Relaxed structures from a DFT study of Ti on Ga's site at the As core of the Lomer edge dislocation in GaAs (F-43m)

They can include metastable forms and reference structures, such as a clean host or a free molecule. Learned potentials proposed many of the starting structures, and made any amorphous part.

The defect in the dipole's cell (As280Ga279Ti, charge +1), relaxed in r2SCAN:
560
Lattice="19.9079 -20.1493 -2.0116 19.9108 20.1493 1.9971 0 0 16.0337" pbc="T T T"
Ga 19.956 -17.983 0.035
As 22.052 -16.555 -0.004
As 18.065 -16.519 0.001
Ga 24.438 -12.268 0.003
Ga 16.557 -12.161 -0.016
Ga 20.442 -12.241 0
Ga 12.632 -11.983 -0.007
As 26.516 -10.878 -0.006
As 18.53 -10.756 -0.008
As 22.455 -10.808 -0.007
As 10.617 -10.677 -0.005
As 14.648 -10.695 -0.013
Ga 8.631 -6.675 -0.003
Ga 12.598 -6.678 -0.006
Ga 16.495 -6.565 -0.006
Ga 20.364 -6.475 -0.007
Ga 24.372 -6.468 -0.008
Ga 28.459 -6.382 -0.009
Ga 32.566 -6.39 -0.01
As 10.614 -5.364 -0.004
As 6.724 -5.221 -0.003
As 14.5 -5.225 -0.005
As 18.352 -5.038 -0.007
As 22.314 -5.027 -0.008
As 26.351 -4.976 -0.009
As 34.678 -4.99 -0.008
As 30.514 -4.86 -0.009
Ga 9.394 -1.238 -0.003
Ga 11.83 -1.238 -0.003
Ga 5.545 -0.814 -0.005
Ga 15.678 -0.824 -0.006
Ga 37.235 -0.764 0.008
Ga 1.52 -0.71 -0.014
Ga 19.69 -0.743 -0.007
Ga 23.725 -0.698 -0.008
Ga 27.814 -0.621 -0.009
Ga 33.196 -0.639 -0.009
As 19.555 -19.41 2.01
Ga 18.292 -15.09 2.004
Ga 22.261 -15.13 2.004
As 20.328 -13.67 1.999
As 24.349 -13.733 1.997
As 16.473 -13.523 1.998
Ga 18.527 -9.36 1.998
Ga 22.452 -9.362 1.998
Ga 26.498 -9.39 1.998
Ga 30.519 -9.407 1.995
Ga 10.615 -9.334 1.999
Ga 14.631 -9.344 1.993
As 8.605 -8.017 2
As 12.627 -8.025 1.996
As 16.575 -7.935 1.997
As 20.467 -7.9 1.996
As 24.461 -7.928 1.996
As 28.508 -7.876 1.996
Ga 10.614 -4.033 2.001
Ga 6.842 -3.859 1.999
Ga 14.384 -3.865 1.999
Ga 18.157 -3.626 1.998
Ga 22.126 -3.596 1.996
Ga 26.213 -3.521 1.995
Ga 34.799 -3.542 2
Ga 30.504 -3.368 1.995
As 8.79 -2.512 2.001
As 12.437 -2.514 2
As 5.118 -2.204 2.001
As 16.108 -2.216 1.998
As 36.964 -2.15 2.016
As 20.045 -2.149 1.997
As 24.054 -2.118 1.996
As 28.215 -2.024 1.995
As 32.809 -2.034 1.998
Ga 8.188 1.911 2.004
Ga 13.053 1.907 1.999
Ga 4.061 2.106 2.012
Ga 17.18 2.097 1.998
Ga 21.19 2.145 1.997
Ga 25.127 2.206 1.997
Ga 35.911 2.197 1.997
Ga 28.789 2.682 1.995
Ga 32.254 2.679 1.996
As 10.615 3.105 2.001
As 6.243 3.47 2.004
As 14.992 3.466 1.999
As 19.097 3.583 1.998
As 23.067 3.636 1.997
As 26.767 3.933 1.995
As 34.278 3.929 1.994
As 30.524 4.278 1.995
Ga 8.6 7.718 2.004
Ga 12.632 7.714 2.001
Ga 16.71 7.863 1.999
Ga 20.702 7.898 1.997
Ga 24.596 8.008 1.995
Ga 28.51 8.171 1.993
As 10.615 9.24 2.002
As 14.628 9.262 2
As 18.687 9.335 1.999
As 22.609 9.396 1.996
As 26.502 9.472 1.995
Ga 24.64 13.591 1.994
Ga 16.756 13.673 2
Ga 20.771 13.672 1.998
As 18.817 15.118 1.999
As 22.779 15.12 1.995
Ga 19.955 -17.99 4.003
As 22.049 -16.562 4.001
As 18.07 -16.514 4.002
Ga 24.431 -12.278 4
Ga 20.439 -12.243 4.002
Ga 16.544 -12.142 4.003
Ga 12.627 -11.979 4.004
As 26.51 -10.883 3.999
As 18.529 -10.754 4.003
As 22.452 -10.81 4
As 10.612 -10.673 4.005
As 14.636 -10.682 4.003
Ga 8.631 -6.675 4.005
Ga 12.601 -6.684 4.003
Ga 16.494 -6.567 4.003
Ga 20.363 -6.476 4.001
Ga 24.372 -6.467 3.999
Ga 28.46 -6.38 3.999
Ga 32.569 -6.388 4
As 10.617 -5.368 4.004
As 6.725 -5.22 4.004
As 14.501 -5.227 4.003
As 18.351 -5.04 4.002
As 22.313 -5.028 4.001
As 26.351 -4.975 3.999
As 34.682 -4.988 4.003
As 30.517 -4.859 3.999
Ga 9.4 -1.239 4.005
Ga 11.834 -1.24 4.005
Ga 5.559 -0.818 4.009
Ga 15.678 -0.824 4.003
Ga 1.549 -0.736 4.014
Ga 19.69 -0.744 4.001
Ga 23.724 -0.699 4
Ga 37.309 -0.702 3.999
Ga 27.812 -0.621 3.999
Ga 33.216 -0.627 3.998
As 7.753 0.53 4.007
As 13.482 0.527 4.003
As 3.681 0.698 4.011
As 17.553 0.693 4.002
As 21.584 0.744 4.001
As 25.62 0.816 4.001
As 35.419 0.813 3.999
As 29.277 1.342 3.999
As 31.764 1.343 3.999
Ga 10.616 4.631 4.005
Ga 6.405 4.913 4.009
Ga 14.831 4.908 4.003
Ga 18.884 5.007 4.002
Ga 22.85 5.053 4.001
Ga 26.677 5.307 3.999
Ga 34.368 5.305 3.998
Ga 30.522 5.579 3.999
As 8.581 6.213 4.006
As 12.65 6.21 4.005
As 16.794 6.411 4.003
As 20.812 6.476 4.002
As 24.663 6.632 4
As 28.513 6.839 3.999
As 32.533 6.836 3.997
Ga 14.638 10.75 4.005
Ga 18.687 10.78 4.003
Ga 22.611 10.79 4
Ga 26.512 10.818 3.999
As 16.674 12.216 4.005
As 24.56 12.221 3.998
As 12.624 12.267 4.006
As 20.669 12.251 4.002
Ga 19.004 16.549 4.001
Ga 22.976 16.544 3.989
As 21.078 18.028 3.993
As 19.555 -19.41 5.996
Ga 18.292 -15.09 6
Ga 22.261 -15.131 5.999
As 20.328 -13.67 6.004
As 24.349 -13.734 6.003
As 16.473 -13.523 6.009
Ga 18.526 -9.36 6.007
Ga 22.452 -9.362 6.003
Ga 26.497 -9.39 6.001
Ga 10.613 -9.332 6.011
Ga 14.63 -9.343 6.014
As 8.604 -8.014 6.011
As 12.626 -8.024 6.011
As 16.575 -7.935 6.009
As 20.466 -7.9 6.006
As 24.461 -7.928 6.003
As 28.508 -7.877 6.002
Ga 10.617 -4.034 6.008
Ga 6.846 -3.863 6.01
Ga 14.386 -3.866 6.008
Ga 18.158 -3.627 6.006
Ga 22.126 -3.596 6.004
Ga 26.214 -3.521 6.003
Ga 34.816 -3.526 6.001
Ga 30.51 -3.366 6.002
As 8.793 -2.514 6.008
As 12.439 -2.515 6.009
As 5.122 -2.211 6.012
As 16.109 -2.216 6.006
As 20.046 -2.149 6.005
As 24.054 -2.118 6.004
As 36.987 -2.124 5.999
As 28.216 -2.025 6.003
As 32.816 -2.03 6.001
Ga 8.189 1.911 6.011
Ga 13.053 1.907 6.007
Ga 4.061 2.104 6.013
Ga 17.179 2.096 6.006
Ga 21.19 2.145 6.005
Ga 25.126 2.206 6.005
Ga 35.918 2.205 5.999
Ga 28.788 2.681 6.003
Ga 32.254 2.681 6.002
As 10.616 3.105 6.009
As 6.243 3.468 6.011
As 14.992 3.466 6.008
As 19.096 3.583 6.006
As 23.066 3.637 6.005
As 26.767 3.933 6.003
As 34.278 3.931 6.001
As 30.522 4.278 6.003
Ga 8.598 7.717 6.01
Ga 12.631 7.714 6.009
Ga 16.71 7.863 6.008
Ga 20.702 7.899 6.006
Ga 24.595 8.009 6.004
Ga 28.506 8.174 6.004
As 10.613 9.239 6.009
As 14.628 9.262 6.009
As 18.687 9.336 6.008
As 22.608 9.398 6.005
As 26.498 9.476 6.005
Ga 24.639 13.595 5.999
Ga 16.761 13.676 6.008
Ga 20.775 13.674 6.005
As 18.823 15.121 6.007
As 22.779 15.128 5.997
Ga 19.956 -17.984 7.972
As 22.052 -16.556 8.008
As 18.065 -16.519 8.004
Ga 24.438 -12.269 7.998
Ga 16.557 -12.16 8.022
Ga 20.442 -12.241 8.003
Ga 12.632 -11.982 8.015
As 26.515 -10.878 8.005
As 18.53 -10.756 8.013
As 22.455 -10.808 8.007
As 10.616 -10.676 8.015
As 14.647 -10.694 8.02
Ga 8.63 -6.673 8.016
Ga 12.598 -6.678 8.014
Ga 16.495 -6.565 8.013
Ga 20.364 -6.475 8.009
Ga 24.373 -6.467 8.007
Ga 28.46 -6.381 8.006
Ga 32.569 -6.388 8.003
As 10.614 -5.364 8.014
As 6.724 -5.219 8.017
As 14.501 -5.226 8.013
As 18.352 -5.038 8.01
As 22.314 -5.027 8.009
As 26.351 -4.976 8.007
As 34.681 -4.989 7.999
As 30.516 -4.86 8.005
Ga 9.4 -1.24 8.012
Ga 11.834 -1.24 8.013
Ga 5.559 -0.819 8.015
Ga 15.678 -0.824 8.011
Ga 1.549 -0.736 8.013
Ga 19.69 -0.744 8.01
Ga 23.724 -0.699 8.008
Ga 37.309 -0.702 7.999
Ga 27.812 -0.622 8.007
Ga 33.216 -0.627 8.004
As 7.753 0.53 8.014
As 13.481 0.527 8.011
As 3.681 0.698 8.016
As 17.553 0.693 8.01
As 21.584 0.744 8.009
As 25.62 0.816 8.009
As 35.419 0.813 8
As 29.277 1.342 8.007
As 31.764 1.343 8.005
Ga 10.616 4.631 8.013
Ga 6.405 4.913 8.013
Ga 14.831 4.908 8.012
Ga 18.884 5.007 8.01
Ga 22.85 5.053 8.01
Ga 26.677 5.307 8.007
Ga 34.368 5.305 8.004
Ga 30.522 5.578 8.007
As 8.581 6.213 8.014
As 12.65 6.21 8.013
As 16.794 6.411 8.012
As 20.812 6.476 8.01
As 24.663 6.632 8.008
As 28.513 6.839 8.007
As 32.533 6.836 8.006
Ga 10.61 10.741 8.013
Ga 14.639 10.751 8.012
Ga 18.688 10.782 8.011
Ga 22.612 10.792 8.009
Ga 26.509 10.824 8.009
As 16.676 12.218 8.012
As 24.556 12.23 8.009
As 12.623 12.265 8.013
As 20.67 12.253 8.01
Ga 22.984 16.528 8.01
Ga 19.011 16.551 8.011
As 21.092 18.002 8.011
As 19.43 -19.408 9.987
Ga 18.335 -15.122 10.01
Ga 22.294 -15.1 9.988
As 20.342 -13.667 10.012
As 24.371 -13.715 10.004
As 16.501 -13.553 10.032
Ga 18.529 -9.359 10.016
Ga 22.453 -9.362 10.012
Ga 26.497 -9.391 10.01
Ga 30.519 -9.407 10.009
Ga 10.615 -9.333 10.018
Ga 14.629 -9.339 10.018
As 8.605 -8.017 10.019
As 12.626 -8.022 10.017
As 16.576 -7.935 10.017
As 20.469 -7.899 10.014
As 24.462 -7.927 10.012
As 28.508 -7.877 10.01
Ga 10.613 -4.031 10.018
Ga 6.841 -3.858 10.022
Ga 14.384 -3.864 10.018
Ga 18.158 -3.626 10.014
Ga 22.126 -3.596 10.013
Ga 26.213 -3.521 10.011
Ga 34.799 -3.543 10.002
Ga 30.504 -3.369 10.009
As 8.789 -2.511 10.017
As 12.436 -2.514 10.019
As 5.117 -2.203 10.024
As 16.108 -2.215 10.015
As 36.963 -2.15 9.983
As 20.046 -2.149 10.014
As 24.054 -2.118 10.013
As 28.215 -2.025 10.011
As 32.809 -2.034 10.004
Ga 8.188 1.91 10.018
Ga 13.053 1.906 10.015
Ga 4.06 2.106 10.014
Ga 17.18 2.096 10.014
Ga 21.19 2.145 10.013
Ga 25.127 2.205 10.013
Ga 35.911 2.197 10.002
Ga 28.789 2.682 10.011
Ga 32.254 2.679 10.007
As 10.615 3.105 10.018
As 6.243 3.469 10.018
As 14.992 3.466 10.016
As 19.097 3.583 10.015
As 23.067 3.636 10.014
As 26.767 3.933 10.012
As 34.278 3.929 10.008
As 30.524 4.277 10.011
Ga 8.6 7.718 10.016
Ga 12.632 7.714 10.017
Ga 16.71 7.863 10.016
Ga 20.703 7.899 10.014
Ga 24.596 8.009 10.013
Ga 28.509 8.173 10.012
As 10.615 9.239 10.017
As 14.629 9.262 10.016
As 18.688 9.336 10.015
As 22.609 9.398 10.013
As 26.501 9.474 10.012
Ga 24.638 13.596 10.018
Ga 16.76 13.676 10.017
Ga 20.774 13.674 10.016
As 18.822 15.122 10.015
As 22.778 15.128 10.023
Ti 20.089 -18.147 12.021
As 18.162 -16.62 12.02
As 22.043 -16.486 12.019
Ga 24.437 -12.27 12.017
Ga 16.555 -12.151 12.02
Ga 20.444 -12.242 12.018
Ga 12.633 -11.982 12.021
As 26.515 -10.879 12.016
As 18.533 -10.755 12.019
As 22.455 -10.808 12.017
As 10.617 -10.677 12.022
As 14.645 -10.69 12.02
Ga 8.631 -6.675 12.023
Ga 12.598 -6.678 12.021
Ga 16.495 -6.564 12.02
Ga 20.364 -6.475 12.018
Ga 24.372 -6.468 12.016
Ga 28.459 -6.382 12.015
Ga 32.566 -6.39 12.013
As 10.614 -5.364 12.022
As 6.724 -5.221 12.024
As 14.501 -5.225 12.021
As 18.352 -5.038 12.019
As 22.314 -5.027 12.017
As 26.351 -4.976 12.015
As 34.678 -4.99 12.01
As 30.514 -4.861 12.013
Ga 9.394 -1.237 12.022
Ga 11.83 -1.237 12.022
Ga 5.545 -0.814 12.029
Ga 15.678 -0.824 12.019
Ga 37.235 -0.764 11.991
Ga 1.519 -0.708 12.042
Ga 19.69 -0.743 12.018
Ga 23.725 -0.698 12.017
Ga 27.813 -0.622 12.016
Ga 33.196 -0.639 12.011
As 7.743 0.532 12.023
As 13.48 0.527 12.02
As 3.667 0.718 12.032
As 17.553 0.694 12.018
As 21.584 0.744 12.018
As 25.621 0.816 12.017
As 35.399 0.806 12.003
As 29.278 1.344 12.016
As 31.763 1.342 12.012
Ga 10.618 4.631 12.022
Ga 6.412 4.916 12.017
Ga 14.832 4.907 12.02
Ga 18.885 5.007 12.019
Ga 22.852 5.053 12.018
Ga 26.68 5.307 12.016
Ga 34.38 5.296 12.014
Ga 30.53 5.576 12.015
As 8.586 6.215 12.022
As 12.651 6.21 12.021
As 16.795 6.41 12.02
As 20.814 6.476 12.018
As 24.665 6.631 12.016
As 28.519 6.836 12.016
As 32.545 6.83 12.016
Ga 14.638 10.751 12.02
Ga 18.687 10.78 12.02
Ga 22.611 10.79 12.018
Ga 26.512 10.819 12.017
As 16.674 12.216 12.02
As 24.56 12.221 12.018
As 12.624 12.267 12.02
As 20.669 12.251 12.019
Ga 19.004 16.549 12.022
Ga 22.975 16.544 12.032
As 21.077 18.029 12.029
Ga 18.335 -15.121 14.029
Ga 22.294 -15.099 14.049
As 20.342 -13.666 14.025
As 24.371 -13.715 14.03
As 16.501 -13.553 14.008
Ga 18.529 -9.359 14.023
Ga 22.453 -9.362 14.022
Ga 26.497 -9.391 14.021
Ga 30.519 -9.407 14.019
Ga 10.615 -9.333 14.025
Ga 14.629 -9.339 14.022
As 8.605 -8.017 14.027
As 12.626 -8.022 14.024
As 16.576 -7.935 14.024
As 20.469 -7.899 14.022
As 24.462 -7.927 14.021
As 28.508 -7.877 14.02
Ga 10.613 -4.031 14.026
Ga 6.841 -3.86 14.027
Ga 14.383 -3.863 14.025
Ga 18.157 -3.626 14.023
Ga 22.126 -3.596 14.021
Ga 26.212 -3.521 14.02
Ga 34.794 -3.546 14.018
Ga 30.501 -3.371 14.019
As 8.788 -2.511 14.026
As 12.435 -2.513 14.026
As 5.114 -2.209 14.029
As 16.108 -2.215 14.023
As 20.045 -2.149 14.022
As 24.054 -2.118 14.021
As 36.957 -2.149 14.016
As 28.215 -2.025 14.02
As 32.804 -2.036 14.018
Ga 8.185 1.908 14.028
Ga 13.053 1.906 14.024
Ga 4.058 2.135 14.03
Ga 17.18 2.096 14.023
Ga 21.192 2.145 14.022
Ga 25.131 2.206 14.021
Ga 35.919 2.161 14.016
Ga 28.797 2.686 14.019
Ga 32.272 2.671 14.018
As 10.613 3.105 14.026
As 6.245 3.481 14.028
As 14.993 3.466 14.024
As 19.098 3.583 14.023
As 23.07 3.636 14.022
As 26.773 3.933 14.02
As 34.305 3.918 14.017
As 30.541 4.274 14.019
Ga 8.601 7.719 14.027
Ga 12.632 7.714 14.025
Ga 16.71 7.863 14.024
Ga 20.703 7.898 14.022
Ga 24.596 8.008 14.021
Ga 28.51 8.171 14.02
As 10.615 9.24 14.026
As 14.628 9.262 14.025
As 18.688 9.335 14.024
As 22.609 9.396 14.021
As 26.502 9.472 14.021
Ga 24.64 13.591 14.022
Ga 16.756 13.673 14.024
Ga 20.771 13.672 14.024
As 18.817 15.118 14.023
As 22.779 15.12 14.025
As 19.431 -19.409 14.055
As 7.744 0.532 16.033
As 13.48 0.527 16.029
As 3.668 0.718 16.029
As 17.553 0.694 16.027
As 21.584 0.744 16.026
As 25.621 0.817 16.026
As 35.398 0.806 16.03
As 29.278 1.344 16.023
As 31.763 1.343 16.024
Ga 10.618 4.631 16.031
Ga 6.413 4.917 16.038
Ga 14.832 4.908 16.029
Ga 18.885 5.006 16.027
Ga 22.852 5.052 16.026
Ga 26.681 5.306 16.024
Ga 34.381 5.295 16.021
Ga 30.531 5.575 16.023
As 8.586 6.215 16.032
As 12.651 6.211 16.03
As 16.795 6.41 16.028
As 20.814 6.476 16.027
As 24.665 6.631 16.025
As 28.52 6.835 16.023
As 32.545 6.829 16.02
Ga 14.637 10.75 16.029
Ga 18.686 10.779 16.028
Ga 22.611 10.789 16.026
Ga 26.512 10.818 16.025
As 16.673 12.216 16.029
As 20.668 12.25 16.027
As 24.56 12.221 16.025
As 12.623 12.267 16.03
Ga 18.995 16.543 16.028
Ga 22.974 16.535 16.027
As 21.074 18.012 16.028
